MnZrSe4 [C2/m, No. 12]; r2SCAN+rVV10; g(EF) 0.22 per eV per atom
CaRuAl11 [C2/m]; r²SCAN; minimum ruthenium–aluminum bond distance d_min 2.59 Å; NN Al–Al separation 2.62 Å; minimum calcium–aluminum bond distance d_min 3.23 Å
Ag2PtBr5 [Cmcm, No. 63]; r2SCAN+rVV10; average volume per atom 26.9 Å^3/atom
Mg3Cr2Si3O12 [Ia-3d]; r2SCAN+U; valence-band separation Ev1 − Ev2 within the VBM spin channel 0.00 eV
La3PN5 [I4/mcm]; r²SCAN; maximum ρλ over the transport axes 42.8 ×10⁻¹⁶ Ω m²; degree of transport spin polarisation -94 %
La3Rh7Cu2 [R-3m, No. 166]; r²SCAN; formation enthalpy -0.55 eV atom⁻¹
YScSb2 [R-3m, No. 166]; r2SCAN+rVV10; ε1 at 633 nm 8.1; Im(ε) at 633 nm 14
Pa2Os3Si [R-3m, No. 166]; r²SCAN; minimum osmium–silicon bond distance d_min 2.51 Å; NN Pa–Pa separation 2.86 Å
TiCuGaAl [Pmmm, No. 47]; r²SCAN; ε1 at 633 nm 5.7; Im(ε) at 633 nm 17
Ba2Pd4AuSn3 [P-4m2, No. 115]; r²SCAN; imaginary dielectric function ε2 (interband only) at 3 eV 7.3; imaginary dielectric function ε2 (interband only) at 5 eV 5.7
Sc3GaN [Pm-3m, No. 221]; r²SCAN; unscreened intraband plasma energy 3.10 eV; lowest volume plasmon energy Ep 0.69 eV; interband absorption onset energy 1.10 eV; width Δ(ħω) of the transparency band above the plasmon 0.41 eV; solar absorptance of an opaque sample 52 %; luminous transmittance of a 10 nm thick film 24 %
NiTiTe2 [Cmce]; r2SCAN+rVV10; g(EF) 0.26 per eV per atom